Within r²SCAN+rVV10, amorphous Si76B24 oxynitride with 50% N (remark: a learned potential made the glass) is found to have a longitudinal acoustic (LA) sound velocity v_LA of 8.27 km s⁻¹ and a v_T of 4.76 km s⁻¹. a-SiBaBOxNy (Si:Ba:B = 57:27:16, O:N = 45:55) was studied in r²SCAN+rVV10 (remark: a learned potential made the glass), where its longitudinal acoustic (LA) sound velocity v_LA equals 5.43 km s⁻¹ and its v_T equals 2.97 km s⁻¹. a-B2O3–BaO–Al2O3 (51 mol% B2O3, 40 mol% BaO, 9 mol% Al2O3) was studied in r²SCAN+rVV10 (remark: a learned potential made the glass), where its longitudinal acoustic (LA) sound velocity v_LA equals 4.20 km s⁻¹ and its v_T equals 2.19 km s⁻¹. Within r²SCAN+rVV10, a-Si0.41B0.34Na0.25O1.455 (remark: a learned potential made the glass) is found to have a longitudinal acoustic (LA) sound velocity v_LA of 4.89 km s⁻¹ and a v_T of 2.88 km s⁻¹. a-SiBOxNy (Si:B = 84:16, O:N = 17:83) was studied in r²SCAN+rVV10 (remark: a learned potential made the glass), where its longitudinal acoustic (LA) sound velocity v_LA equals 9.52 km s⁻¹ and its v_T equals 5.52 km s⁻¹. a-SiBOxNy (Si:B = 73:27, O:N = 27:73) was studied in r²SCAN+rVV10 (remark: a learned potential made the glass), where its longitudinal acoustic (LA) sound velocity v_LA equals 9.15 km s⁻¹ and its v_T equals 5.29 km s⁻¹. amorphous Al52B48 oxynitride with 24% N was studied in r²SCAN+rVV10 (remark: a learned potential made the glass), where its longitudinal acoustic (LA) sound velocity v_LA equals 7.64 km s⁻¹ and its v_T equals 4.25 km s⁻¹. Within r²SCAN+rVV10, a-AlSiBMgOxNy (Al:Si:B:Mg = 44:26:18:12, O:N = 92:8) (remark: a learned potential made the glass) is found to have a longitudinal acoustic (LA) sound velocity v_LA of 6.92 km s⁻¹ and a v_T of 3.85 km s⁻¹. Within r²SCAN+rVV10, a-Al0.32Zn0.25P0.23B0.2O1.605 (remark: a learned potential made the glass) is found to have a longitudinal acoustic (LA) sound velocity v_LA of 5.38 km s⁻¹ and a v_T of 3.01 km s⁻¹. Within r²SCAN+rVV10, a-Nb0.87Si0.13O2.435 (remark: a learned potential made the glass; the cells have voids) is found to have a longitudinal acoustic (LA) sound velocity v_LA of 4.30 km s⁻¹ and a v_T of 2.46 km s⁻¹. Within r²SCAN+rVV10, a-SiBOxNy (Si:B = 80:20, O:N = 50:50) (remark: a learned potential made the glass) is found to have a longitudinal acoustic (LA) sound velocity v_LA of 8.21 km s⁻¹ and a v_T of 4.65 km s⁻¹. Within r²SCAN+rVV10, a-Si0.32Al0.28B0.2Zn0.2O1.56 (remark: a learned potential made the glass) is found to have a longitudinal acoustic (LA) sound velocity v_LA of 5.41 km s⁻¹ and a v_T of 3.03 km s⁻¹. an amorphous solid of 61.0% B2O3, 30.0% BaO, 9.0% Al2O3 by moles was studied in r²SCAN+rVV10 (remark: a learned potential made the glass), where its longitudinal acoustic (LA) sound velocity v_LA equals 4.41 km s⁻¹ and its v_T equals 2.41 km s⁻¹. amorphous B56Si23Ca21 oxide was studied in r²SCAN+rVV10 (remark: a learned potential made the glass; the cells have voids), where its longitudinal acoustic (LA) sound velocity v_LA equals 5.38 km s⁻¹ and its v_T equals 3.00 km s⁻¹. amorphous Al55B26Si19 oxynitride with 5% N was studied in r²SCAN+rVV10 (remark: a learned potential made the glass), where its longitudinal acoustic (LA) sound velocity v_LA equals 6.69 km s⁻¹ and its v_T equals 3.79 km s⁻¹. a-SiBOxNy (Si:B = 70:30, O:N = 57:43) was studied in r²SCAN+rVV10 (remark: a learned potential made the glass), where its longitudinal acoustic (LA) sound velocity v_LA equals 7.75 km s⁻¹ and its v_T equals 4.48 km s⁻¹. Within r²SCAN+rVV10, a-Si0.5B0.22Mg0.18Al0.1O1.66 (remark: a learned potential made the glass) is found to have a longitudinal acoustic (LA) sound velocity v_LA of 5.89 km s⁻¹ and a v_T of 3.46 km s⁻¹. a-Si0.5B0.44P0.06O1.81 was studied in r²SCAN+rVV10 (remark: a learned potential made the glass), where its longitudinal acoustic (LA) sound velocity v_LA equals 4.71 km s⁻¹ and its v_T equals 2.83 km s⁻¹. amorphous Si53Mg39B8 oxynitride with 27% N was studied in r²SCAN+rVV10 (remark: a learned potential made the glass), where its longitudinal acoustic (LA) sound velocity v_LA equals 7.33 km s⁻¹ and its v_T equals 4.15 km s⁻¹. amorphous Si37B35Al28 oxide was studied in r²SCAN+rVV10 (remark: a learned potential made the glass), where its longitudinal acoustic (LA) sound velocity v_LA equals 5.28 km s⁻¹ and its v_T equals 3.11 km s⁻¹. a-SiBCaYOxNy (Si:B:Ca:Y = 53:22:18:7, O:N = 70:30) was studied in r²SCAN+rVV10 (remark: a learned potential made the glass), where its longitudinal acoustic (LA) sound velocity v_LA equals 6.49 km s⁻¹ and its v_T equals 3.51 km s⁻¹. Within r²SCAN+rVV10, a-SiAlBOxNy (Si:Al:B = 60:25:15, O:N = 58:42) (remark: a learned potential made the glass) is found to have a longitudinal acoustic (LA) sound velocity v_LA of 7.78 km s⁻¹ and a v_T of 4.45 km s⁻¹. a-B0.69Ca0.21Si0.1O1.445 was studied in r²SCAN+rVV10 (remark: a learned potential made the glass), where its longitudinal acoustic (LA) sound velocity v_LA equals 5.31 km s⁻¹ and its v_T equals 2.92 km s⁻¹. Within r²SCAN+rVV10, a-Si0.6Na0.33B0.07O1.47 (remark: a learned potential made the glass) is found to have a longitudinal acoustic (LA) sound velocity v_LA of 4.99 km s⁻¹ and a v_T of 2.92 km s⁻¹.